DFT results

- a Ga dangling bond (backed by three N) with added H near the interface of SiO2 on the polar faces of Al0.25Ga0.75N, 0.5 Å into the Al0.25Ga0.75N from interface 1, the metal face, (0001), of Al0.25Ga0.75N against SiO2: TASK (remark: one site in one model; shallow levels aren't counted; a lower structure may be missing; the passivant doesn't stay bonded at the defect; the defect moves or rebonds away from this site) energetically favoured charge state with E_F at the top of the Al₀.₂₅Ga₀.₇₅N valence band 2 e, q(E_F = E_CBM), Al₀.₂₅Ga₀.₇₅N 0.00 e
- Ga dangling bond (backed by three N) with added Cl near the interface of Al2O3 on Al0.25Ga0.75N(0001), Ga-face Al₀.₂₅Ga₀.₇₅N(0001)/Al₂O₃, interface no. 1, 0.8 Å on the Al₀.₂₅Ga₀.₇₅N side: HISS (remark: one site in one model; shallow levels aren't counted; a lower structure may be missing; the passivant also bonds to other atoms) energetically favoured charge state with E_F at the top of the Al₀.₂₅Ga₀.₇₅N valence band 2 e, q(E_F = E_CBM), Al₀.₂₅Ga₀.₇₅N 0.00 e
- N vacancy near the interface of Si₃N₄ on the polar faces of Al₀.₂₅Ga₀.₇₅N, 3.3 Å inside Al₀.₂₅Ga₀.₇₅N from its N-polar (000-1) interface with Si₃N₄ (interface 2), bonded to 1 Al and 3 Ga: TASK (remark: one site in one model; shallow levels aren't counted) energetically favoured charge state with E_F at the top of the Al₀.₂₅Ga₀.₇₅N valence band 3 e, q(E_F = E_CBM), Al₀.₂₅Ga₀.₇₅N -1 e